amorphous SiO2 film surface with an areal OH density of 4.1/nm², reaction O-[C3H9Si]* + Mn(iPr-amd)2 → O-Mn(iPr-amd)* + [C3H9Si]iPr-amd (Mn(iPr-amd)2 = bis(N,N'-diisopropylacetamidinato)manganese) at a full inhibitor layer of (dimethylamino)trimethylsilane (bound by SiMe3(NMe2) + H* → SiC3H9* + C2H7N; 2.8 per nm²), 1.45 nm² periodic slab, gas held at 10 Pa by transition-state theory on r2SCAN+rVV10 (remark: not checked against measurements; a higher saddle may lie on the way; an unconfirmed saddle; one patch of a glass that a learned potential made; the slab has a lower form; with estimated vibrations) → log10 of the prefactor of the reaction from the adsorbed state in s⁻¹ at 250 °C 9.3, log10 of the rate constant from the adsorbed state in s⁻¹ at 250 °C -24.1